formula; symmetry; case; theory; lowest static phonon frequency in the supercell at 300 K (SCPH, machine-learned potential) [cm⁻¹]; static-limit frequency of the lowest-lying mode that doubles the unit cell, from SCPH at 300 K with a machine-learned force field [cm⁻¹]; σ^A (300 K, SCPH, MLIP, incl. zero-point motion); SCPH phonon free energy at 300 K using a machine learning interatomic potential [meV/atom]; temperature above which the structure is dynamically stable by SCPH with a machine-learning interatomic potential [K]; anharmonicity score at 300 K for classical nuclei from SCPH with an ML potential
Ni6Pd8In intermetallic; Fmmm, orthorhombic; temperature: 300; PET-OMat, anharmonic (SCPH), on a structure that the potential relaxed and DFT didn't; 19; 45; 0.23; -27.2; 0.0; 0.23